Within LDA on PBEsol geometries, randomly distributed substitutional Nb on Al sites in NiAl (Pm-3m) (11.8 per 100 lattice sites, or 24% of the Al sites, begun with parallel moments) is found to have a N(EF) of 0.60 states/(eV atom).
Randomly placed Ga atoms on Al sites in CuAl2 (I4/mcm) (6.2 per 100 lattice sites, or 9% of the Al sites) was studied in r2SCAN on PBEsol geometries, where its N(EF) equals 0.31 states/(eV atom).
Within RPBE on rescaled r2SCAN geometries, a substrate-free layer, 0.49 nm thick, parallel to the (111) plane of ScAl (Pm-3m) (5 atomic layers, both faces Al-terminated) (remark: partly reconstructed from the ideal cut; functionals differ widely on its moments) is found to have a N(EF) of 1.16 states/(eV atom).
Randomly distributed substitutional Ta on Cu sites in Cu (Fm-3m) (5.8 per 100 lattice sites) was studied in LDA on PBEsol geometries, where its N(EF) equals 0.39 states/(eV atom).